| crystal | system | theory | remark | quadrupole coupling C_Q of ¹⁷O [MHz] |
|---|---|---|---|---|
| amorphous InGaZnO4 of low density (5.53 g/cm³) | O atom (bonded to 2 In and 1 Zn; to 3 In and 1 Zn without the defect; 2.39 Å from the defect) at an O vacancy holding one H (charge -1; as H on metal; the missing O was bonded to 3 In and 1 Ga; nearest metals Ga at 2.0 Å, In at 2.2 Å, In at 2.3 Å, In at 2.7 Å and In at 3.0 Å) | HSE06 on r2SCAN geometries | such values missed their lab check; a learned potential made the glass; metals trap two of the electrons, and in HSE06 such forms are almost never as stable as charge +1 | 3.40 |